Simulation summary

rhombohedral SrTiO3 [R-3], +3% biaxial strain in the (10-10) plane; r2SCAN; c-axis length 16.31 Å; mass per unit volume 4.443 g/cm3; mean distance to the closest neighbouring atom 2.003 Å; shortest Ti–neighbor distance in the first coordination shell 1.883 Å; d_max from Ti to its first coordination shell 2.131 Å; (10-10) out-of-plane strain -2.249 %; vs lab value: unstrained SrTiO3 (Pm-3m): density = 5.13 g/cm³ (synthetic)
rhombohedral GaBP2 [R3m], +1% biaxial strain in the (10-10) plane; r2SCAN; c-axis length 17.79 Å; mass per unit volume 3.683 g/cm3; mean distance to the closest neighbouring atom 2.082 Å; shortest Ga–neighbor distance in the first coordination shell 2.258 Å; d_max from Ga to its first coordination shell 2.360 Å; (10-10) out-of-plane strain -0.460 %